Computed values

Ag₂CdSTe (P3m1, No. 156) (fixed Na₂CdSTe cell) was studied in DFT (PBEsol), where its D(E) averaged from about 0.2 eV below to about 0.2 eV above E_F equals 0.074 states/eV per atom.
ZrHfCu (P4/nmm, No. 129) was studied in PET-OMat-S (machine-learned potential), where its volume per atom equals 19.0 Å3/atom.
InBi4Se7 (P-3m1) was studied in vdW-DF3-opt1, where its D(E) averaged from about 0.4 eV below to about 0.4 eV above E_F equals 0.242 states/eV per atom.
Sr₃SiH₂ (Cmcm, No. 63) was studied in HSE06 hybrid DFT, where its density equals 3.203 g/cc, its average nearest-neighbour interatomic distance equals 2.570 angstrom, its a-axis lattice constant equals 9.390 angstrom, its cell parameter along the b axis equals 12.47 angstrom, its unit-cell parameter c equals 5.189 angstrom and its average distance from the Si site to its 8 nearest neighbors equals 3.419 angstrom.
Within PBEsol+DMFT, Li₂MoS₄ (Fd3̄m, No. 227) is found to have a maximum long-time d-shell magnetic moment in the paramagnetic phase of 0.000 Bohr magnetons and a largest unscreened (instantaneous) d-shell local moment of 1.728 Bohr magnetons.
Within PET-MAD-S 1.6 (machine-learned potential), ZrMoCN (R3m, No. 160) (at 6 GPa) is found to have a volume per atom of 11.1 Å3/atom.
CO₂ (Pbcn, No. 60) (at 8 GPa) was studied in DD-r²SCANH, where its calculated energy band gap equals 11.57 eV.
Within DFT-LDA, ScSb (P6₃/mmc, No. 194) is found to have a calculated energy band gap of 0.00 eV.
SrLi₂Au₂Al₂ (R3̄m, No. 166) (fixed SrMg₂Au₂Al₂ cell) was studied in DFT (PBEsol), where its elastic tensor component C33 equals 25.22 GPa, its elastic tensor component C44 equals 5.39 GPa, its Poisson's ratio (Voigt–Reuss–Hill average) equals 0.353, its longitudinal sound velocity v_l (polycrystalline) equals 2.780 km/s, its polycrystalline shear wave velocity equals 1.323 km/s and its elastic Debye temperature θ_D equals 158.1 K.
γ-Si₃N₄ (Fd3̄m, No. 227) was studied in r2SCAN meta-GGA, where its strong optical absorption onset E_onset at 10 μm⁻¹ equals 6.498 eV, its power reflection coefficient at 589 nm equals 14.41 %, its index of refraction n for 589 nm light equals 2.224, its k (589 nm) equals 0.000, its index of refraction n for 193 nm light equals 2.786 and its k (193 nm) equals 0.122. When Si3N4 (α, P31c) is measured, the refractive index is 2.1 (single crystal).
Within DFT (PBEsol), IrCoZnGa (F-43m) is found to have a density of 12.73 g/cc, an average nearest-neighbour interatomic distance of 2.539 angstrom, an a-axis lattice constant of 5.863 angstrom and an average distance from the Co site to its 8 nearest neighbors of 2.539 angstrom.
Within G0W0+BSE, 8H-SiC is found to have a power reflection coefficient at 589 nm of 21.08 % and an index of refraction n for 589 nm light of 2.697. In experiments on SiC (phase not stated), the refractive index is 2.63 (at 633 nm).